Simulation summary

Task: estimate the the study of adsorption in HSE06+D4 (starting from r²SCAN+rVV10's structures) result for a (011)-oriented surface of Ba₃VSe₅ (space group Pnma) (slab: large).
Answer: H adsorption energy (HSE06+D4) -0.42 eV

Q: What does r2SCAN give for LaMgZnTaO6 (space group P42/n)?
A: The calculated lowest direct bandgap is 3.97 eV.

Task: estimate the r2SCAN result for the (0001) surface of YAgS2 (space group R-3m).
Answer: surface energy per unit area 0.29 J m⁻²

Q: What does r2SCAN give for CaNi₄Ga (space group Cmmm)?
A: The volume is 13.9 Å3/atom.

Q: What does r2SCAN give for Zr₄TiC₂N₃ (space group C2/m)?
A: The magnetic moment per atom is 0.00 μB/atom.

Q: What does r²SCAN+rVV10 give for a (120)-oriented surface of SiAs₂Te₄ (space group P4₂/m)?
A: The surface energy per unit area is 0.14 J m⁻².

Task: estimate the a hydrogen-like model (on r²SCAN's band mass) result for interstitial Li in Bi2Ti4O11 (space group C2/m) (remark: a hydrogen-like estimate).
Answer: donor energy level below the bottom of the conduction band 0.00 eV and depth of the deepest CTL from the closest band edge 0.00 eV

Task: estimate the PBEsol result for Ba4Bi3 (space group I-43d).
Answer: magnetic moment per atom 0.00 μB/atom

Q: What does r2SCAN give for Fe₈B₂Sb (space group P422)?
A: The volume is 11.9 Å3/atom.

Task: estimate the r2SCAN result for BaYAgSeS2 (space group P21/m).
Answer: ε_elec from r2SCAN 5.90

As measured, Gd2O3 (monoclinic, C2/m) has a shear modulus of 58 GPa (polycrystal, 293 K, zero porosity, read from graph). As measured, Gd2O3 (phase not stated) has a Young's modulus of 124 GPa (ceramic, containing about 2% Tb, sintered at 1500 C).
Q: What does r2SCAN give for hexagonal gadolinium oxide?
A: The modulus of rigidity (G) is 50 GPa and the E-modulus is 135 GPa.

Q: What does r2SCAN give for Y₃Bi₅O₁₂ (space group I4̄3m)?
A: The volume is 16.6 Å3/atom.

Task: estimate the HSE06+D3 result for (NO₂)₈Au(PF₆)₇F₆ (space group Cmmm).
Answer: formation energy from the elements -1.75 eV atom⁻¹

Task: estimate the r2SCAN result for BaPbO₂ (space group P2₁/c).
Answer: magnetic moment per atom 0.00 μB/atom

Task: estimate the r²SCAN+rVV10 result for CsTi₂ZnBi₅ (space group Cmmm).
Answer: bulk modulus K 28 GPa

Q: What does r²SCAN+rVV10 give for Rb₄Y₃BiO₈ (space group P6₃/mmc)?
A: The formation energy from the elements is -2.62 eV atom⁻¹.

Q: What does r2SCAN give for MoPoO₅ (space group P2₁/c)?
A: The volume is 13.6 Å3/atom.

Task: estimate the r2SCAN result for Lu₅Si₉N₁₇ (space group P4̄2m).
Answer: density ρ 5.96 g/cm^3, E_hull (compound itself excluded from the hull) 76 meV per atom and E_coh per atom 6.14 eV atom⁻¹

Q: What does r2SCAN give for CuAlP₄ (space group P2₁/c)?
A: The bulk modulus K is 87 GPa.

Q: What does r2SCAN give for Hg (space group P6/mmm)?
A: The magnetic moment per atom is 0.00 μB/atom.

Task: estimate the the study of a defect (r²SCAN, against HSE06's band edges) result for a V(O) center in strontium metatantalate (SrTa₂O₆) (space group P3̄1m).
Answer: formation energy of V_O at midgap in the O-poor limit -0.27 eV

Task: estimate the DD-r²SCANH result for samarium oxyiodide (SmOI) (space group P4/nmm) (remark: 4f levels left out).
Answer: calculated Eg 5.49 eV

Q: What does r2SCAN give for CaV₂O₅ (space group Pmmn)?
A: The maximum local moment m_max is 0.69 μ_B, the net magnetization is 0.00 T and the min(E_non-FM) − EFM is -19 meV per magnetic atom.

Task: estimate the r2SCAN result for a (313̄)-oriented surface of LiNiSn (space group P2₁/m) (without spin polarization).
Answer: workfunction 4.00 eV

Task: estimate the r2SCAN result for Sc5Hf3Hg3B12Bi (space group P3m1).
Answer: formation energy from the elements -0.77 eV atom⁻¹

Task: estimate the r²SCAN+rVV10 result for a neutral V(S) center in LaBiO₂S (space group I4mm).
Answer: total magnetic moment change ΔM upon vacancy formation 0.00 μ_B

Task: estimate the r²SCAN+rVV10 result for the (102) surface of NiIrGe2 (space group P21) (no spin).
Answer: surface energy per unit area 1.03 J m⁻²

Q: What does HSE06 give for Ba₉PbBi₁₆O₃₄ (space group P1)?
A: The calculated Eg is 2.54 eV.

Task: estimate the r²SCAN+rVV10 result for germanium selenide (GeSe) (space group Pnma).
Answer: modulus of rigidity (G) 19 GPa and E-modulus 46 GPa

Task: estimate the r²SCAN+rVV10 result for a (121)-oriented surface of K₄Ba₈SbAs₃O₄ (space group Pm) (against: Si).
Answer: semilocal ionisation potential IP = E_vac − EV 1.90 eV and electron affinity at the semilocal level 1.01 eV

Task: estimate the r²SCAN+U result for CuNi₄O₅ (space group I4/m).
Answer: modulus of rigidity (G) 93 GPa and E-modulus 242 GPa

Task: estimate the r²SCAN+rVV10 result for a (1̄11)-oriented surface of TaNbO₅ (space group P1̄).
Answer: ionization potential 7.71 eV